Simulation summary

Calculations on Sr2ZnTeO6 (C2/m, #12) with r2SCAN meta-GGA yield a density ρ of 6.13 g/cc.
Calculations on Tl2CoF4 (C2/m) with r2SCAN+U (remark: elastically unstable) yield a density ρ of 7.70 g/cc.
Calculations on SnMoF5 (C2/c, #15) with r2SCAN+U yield a density ρ of 4.83 g/cc.
Calculations on V3InSb5 (P6/mmm) with r2SCAN+rVV10 (remark: elastically unstable) yield a density ρ of 6.68 g/cc.
Calculations on Ba2TeSe2 (I4/mmm, #139) with r2SCAN+rVV10 (remark: elastically unstable) yield a density ρ of 5.46 g/cc.
Calculations on EuPt4Ge12 (Im-3, #204) with r2SCAN meta-GGA yield a density ρ of 9.22 g/cc.
With r2SCAN meta-GGA, we obtain for Pt2AuAl2 (P4/mbm) (remark: elastically unstable) a density ρ of 13.8 g/cc.
Calculations on Ag2AuGeSe4 (I-4, #82) with r2SCAN+rVV10 yield a density ρ of 6.63 g/cc.
Calculations on BaPdAuSn2 (P4/nmm, #129) with r2SCAN meta-GGA yield a density ρ of 8.90 g/cc.
Calculations on anti-Th3P4-type Pr4Bi3 with r2SCAN+rVV10 yield a density ρ of 8.61 g/cc.
Calculations on Zr2AuIn (P4/mmm, #123) with r2SCAN meta-GGA (remark: elastically unstable) yield a density ρ of 10 g/cc.
With r2SCAN meta-GGA, we obtain for HfNbMo (I4mm, #107) (remark: elastically unstable) a density ρ of 11.1 g/cc.
With r2SCAN meta-GGA, we obtain for BaSrZrO4 (I4mm, #107) a density ρ of 5.56 g/cc.
Calculations on Ag2Ga3 (P-3m1, #164) with r2SCAN meta-GGA (remark: elastically unstable) yield a density ρ of 7.53 g/cc.
With r2SCAN meta-GGA, we obtain for BaPd2In2 (I4/mmm) a density ρ of 7.76 g/cc.
With r2SCAN+U, we obtain for Ac2NiMnO6 (C2/m, #12) a density ρ of 9.07 g/cc.
Calculations on NiGeF4 (Pmn21, #31) with r2SCAN+U yield a density ρ of 3.78 g/cc.
Calculations on VWO4 (Pbcn, #60) with r2SCAN+U yield a density ρ of 7.79 g/cc.
In experiments on NaSbS2 (β, NaCl type, high-temperature modification, Fm-3m), the density is 3.54 g/cm³ (directly measured, not X-ray density). Calculations on sodium metathioantimonite (C2/m, #12) with r2SCAN meta-GGA yield a density ρ of 3.68 g/cc.
Calculations on Ba2Ir3PtSb4 (P-4m2, #115) with r2SCAN meta-GGA yield a density ρ of 10.9 g/cc.
Calculations on Ag2Ni3(HPO4)(PO4)2 (Ima2, #46) with r2SCAN+U yield a density ρ of 4.92 g/cc.
With r2SCAN meta-GGA, we obtain for Sr2RhTiO6 (C2/m) a density ρ of 5.87 g/cc.
Calculations on Yb2CuPo2O6(SO4)2 (P-1, #2) with r2SCAN+U yield a density ρ of 6.22 g/cc and a formation energy E_f calculated with spin–orbit coupling (SOC) of -1.898 eV atom⁻¹.
Calculations on Fe11Si5 (Pm-3m) with r2SCAN meta-GGA yield a density ρ of 7.39 g/cc.
With r2SCAN+U, we obtain for Sr2CoSbO6 (P21/c, #14) a density ρ of 6.06 g/cc.
Calculations on La2NiAu3 (Pmm2) with r2SCAN meta-GGA (remark: elastically unstable) yield a density ρ of 11 g/cc.
Calculations on Sr2SnSb4 (P-4m2, #115) with r2SCAN+rVV10 yield a density ρ of 5.72 g/cc.
With r2SCAN meta-GGA, we obtain for Ti2RhPtAl2 (P-6m2, #187) a density ρ of 8.27 g/cc.
Experiment gives SrFeO3 (perovskite, Pm-3m) a density of 5.488 g/cm³ (from unit-cell volume). With r2SCAN+U, we obtain for strontium ferrate(IV) (C2221, #20) a density ρ of 5.26 g/cc.
With r2SCAN meta-GGA, we obtain for Mg13Al14 (Im-3m, #229) a density ρ of 2.24 g/cc.
In the lab, Mg (hcp, P63/mmc) shows a density of 1.738 g/cm³ (293 K). With r2SCAN meta-GGA, we obtain for magnesium metal (Im-3m, #229) a density ρ of 1.79 g/cc.
With r2SCAN meta-GGA, we obtain for MgInVS4 (Imma, #74) a density ρ of 3.61 g/cc.